A (102)-oriented surface of AlZn in P4/nmm was studied in PET-MAD, where its adsorption energy of whole H2O by a learned potential, which relaxed the structures equals -0.36 eV.